DFT results

Formula  Symmetry  System  Functional  Remark  Result  observed
CdTe  Pbca  -  HSE06  -  cell parameter a 7.928 Å; length of lattice vector b 9.296 Å; c lattice constant 8.091 Å; D_calc 5.347 g/cc; avg. NN distance rNN 2.821 Å; shortest interatomic distance d_min 2.821 Å  CdTe (F-43m): density 5.86 g/cm³ (300 K)
Ti2MnFePt2Al2  P-4m2  -  PBEsol  -  cell parameter a 4.235 Å; c lattice constant 5.996 Å  -
Mg4PtPdGe2  P-6m2  (11-20) surface plane, d_slab = 10.9 Å  r2SCAN+SOC  doubtful  density of electronic states g(E) within roughly 0.2 eV on either side of the Fermi level 0.199 states/eV per atom  -
Mg2NiGa3  Cmcm  -  HSE06  -  density of electronic states g(E) within roughly 0.4 eV on either side of the Fermi level 0.267 states/eV per atom  -